Simulation summary

| Compound | System | Theory | Remark | Result |
|---|---|---|---|---|
| α-Al2O3(0001) bearing 15.3 bridging OH per nm² (hydroxylated) | reaction O-H* + In(NMe2)3 → O-In(NMe2)2* + HNMe2 (first ligand exchange), slab area 1.37 nm² per cell | r²SCAN+rVV10 | charges from the smooth valence density | Bader atomic charge on the reacting H centre at the saddle point 0.58 e; Bader atomic charge on the reacting In centre at the saddle point 1.73 e; Bader atomic charge on the reacting N centre at the saddle point -1.23 e |
| β-Si3N4(0001) terminated with 6.0 NH2 and 6.0 NH groups per nm² | reaction N-H* + Sn(iPr)(NMe2)3 → N-Sn(iPr)(NMe2)2* + HNMe2 (first ligand exchange), slab area 1.50 nm² per cell | r²SCAN+rVV10 | charges from the smooth valence density | Bader atomic charge on the reacting H centre at the saddle point 0.48 e; Bader atomic charge on the reacting Sn centre at the saddle point 1.94 e |
| (OH + H)/AlN(10-10) at a coverage of one OH on each surface Al and one H on each surface N | reaction O-H* + AlMe3 → O-AlMe2* + CH4 (first ligand exchange), slab area 0.93 nm² per cell | r²SCAN+rVV10 | charges from the smooth valence density | Bader atomic charge on the reacting H centre at the saddle point 0.59 e; Bader atomic charge on the reacting Al centre at the saddle point 2.35 e; Bader atomic charge on the reacting C centre at the saddle point -0.55 e |